Q: What does dielectric-dependent range-separated hybrid r²SCAN give for an adatom of O on free-standing monolayer MoS2 (2H) under 2% biaxial compression (remark: such values missed their lab check)?
A: The acceptor ionization energy (-/0) is 2.85 eV, the (-/0) level's depth below the conduction band minimum is 0.17 eV and the Fermi-level position of the 0/-1 charge-state transition, with the vacuum level as zero is -3.73 eV.

Q: What does RPBE//rev-vdW-DF2 give for the reaction RhO(Cp)* → RhO* + (Cp)* on Rh(111) (remark: this method puts whole depositions too far uphill)?
A: The reaction energy with each species adsorbed separately is 0.62 eV.